According to SCAN+rVV10, MgCaPF in P4/nmm has a formation energy from the elements of -2.24 eV/atom.

At the DD-RSH-CAM level, RuAsTe in P21 shows a theoretical electronic band gap of 1.30 eV.

According to PBEsol+SOC, AlTlRh4Sc2 in P4/mmm has a theoretical electronic band gap of 0.00 eV.

At the HSE06 level, Sr2CaMgCl8 in Cmmm (+1% biaxial strain in the (100) plane) shows a volume of 29.8 Å3/atom.